DFT results

formula, symmetry, method, theoretical direct QP gap (G₀W₀+SOC) [eV], theoretical difference between the direct and fundamental band gaps (G0W0+SOC) [eV]
BiAl(BO3)2, P-31c, G0W0@r2SCAN (with r2SCAN's spin-orbit coupling added), 5.47, 0.16
orthorhombic Ga2 O4 Sr1, Pnma, G0W0@r2SCAN (with r2SCAN's spin-orbit coupling added), 5.22, 0.00
Y4TiGe3O14, R-3m, G0W0@r2SCAN (with r2SCAN's spin-orbit coupling added), 5.38, 0.21
tetragonal Hg1 Mg3 Te4, I-42m, G0W0@r2SCAN (with r2SCAN's spin-orbit coupling added), 2.58, 0.00
Bi8Mo7Se12S14, R3, G0W0@r2SCAN (with r2SCAN's spin-orbit coupling added), 0.32, 0.00
β-AgI, P63mc, G0W0@r2SCAN (with r2SCAN's spin-orbit coupling added), 2.65, 0.00
monoclinic Cd1 O2 Rb2, C2/c, G0W0@r2SCAN (with r2SCAN's spin-orbit coupling added), 3.20, 0.00
Cs2W2O7, P-1, G0W0@r2SCAN (with r2SCAN's spin-orbit coupling added), 7.54, 0.08
rhombohedral As1 F6 Li1, R-3, G0W0@r2SCAN (with r2SCAN's spin-orbit coupling added), 11.37, 0.00
trigonal Al2 Cd2 S5, P-3m1, G0W0@r2SCAN (with r2SCAN's spin-orbit coupling added), 2.62, 0.08
cubic O3 Rb2 Sb1 Tl1, P213, G0W0@r2SCAN (with r2SCAN's spin-orbit coupling added), 3.26, 0.00
orthorhombic Cd1 S1, Cmmm, G0W0@r2SCAN (with r2SCAN's spin-orbit coupling added), 1.64, 0.52
rhombohedral As2 S9, R32, G0W0@r2SCAN (with r2SCAN's spin-orbit coupling added), 3.98, 0.02
In7AsP6, R3, G0W0@r2SCAN (with r2SCAN's spin-orbit coupling added), 1.25, 0.00
realgar (As4S4), P21/c, G0W0@r2SCAN (with r2SCAN's spin-orbit coupling added), 3.08, 0.13
bixbyite Al2O3, -, G0W0@r2SCAN, 8.86, 0.02